Simulation summary

r²SCAN+rVV10 predicts that the reaction HfCp(OMe)3 → Hf(C5H5)(OMe)2* + OMe* (HfCp(OMe)3 = (cyclopentadienyl)trimethoxohafnium) at a full inhibitor layer of butanethiol (bound by BuSH → C4H9S* + ½ H2; 5.7 per nm²) on Ru (0001), bare (in-plane cell area 1.57 nm²) (remark: not checked against measurements; a structure isn't fully relaxed; from a constrained structure, not a true saddle) has a ΔETS (vs. separated reactants) of 6.35 eV, an activation barrier from the adsorbed state of 6.90 eV and a shift of the transition-state energy by the inhibitor, inhibited less uninhibited surface, each at its best site of 8.79 eV.
r²SCAN-D4//ωB97X-D3(BJ) predicts that the gas-phase dissociative ionization e⁻ + nPrOH → C2H5 + CH2OH⁺ + 2 e⁻ (parent molecule: 1-propanol) has a thermodynamic threshold (T = 0 K) of 10.97 eV.
r2SCAN predicts that SiO2 in P3121 (α-quartz type, equibiaxial tensile strain in the (10-10) plane, relaxed along the plane normal) has a lowest phonon frequency at 22% biaxial strain (small-supercell wavevectors, translational modes excluded, negative if imaginary) of 2.91 THz.
HSE06 predicts that Cu on C's site in 3C-SiC in F-43m (charge +3, Cu relaxed off the site, like an interstitial beside a vacancy) (remark: from a small supercell, whose images affect the defect strongly) has a Cu self-force constant along the softest principal axis of 9.4 eV/Å², an on-site force constant of Cu along the intermediate principal axis of 14.3 eV/Å² and an on-site force constant of Cu along the stiffest direction of 14.3 eV/Å².
rev-vdW-DF2 gives *CHCCHCHCCH → *CHCCHCHCC + *H over Mo(111) (remark: not checked against measurements) a reaction energy with each species adsorbed separately of -0.26 eV.
r²SCAN with semicore states predicts that an O atom (bonded to 1 In, 1 Ga and 1 Zn at 1.82 to 2.13 Å) in InGaZnO4 (amorphous, low density, 4.75 g/cm³) (defect-free, melt-quenched sample 4) (remark: such values missed their lab check; a learned potential made the glass) has a ¹⁷O quadrupole coupling constant (C_Q) of 5.37 MHz.
rev-vdW-DF2 predicts that solid C8H12Ge (SMILES C=[CH][Ge]([CH]=C)([CH]=C)[CH]=C) (molecular crystal, space group Pbca, 8 formula units per primitive cell, hypothetical packing copied from the Si analogue) has an average Ge-C bond distance of 1.950 Å, a smallest intermolecular C–H separation of 2.78 Å, a smallest intermolecular Ge–H separation of 3.35 Å and a minimum intermolecular H–H distance of 2.36 Å.
DD-PBE0 on r²SCAN geometries gives cobalt interstitial in amorphous CaMgSi2O6 (charge -1, Fermi level at the gap centre, ⟨lowest-energy site⟩ averaged over the simulation cells) (remark: not checked against measurements; a learned potential made the glass) a solution energy relative to an isolated Co atom of 1.36 eV.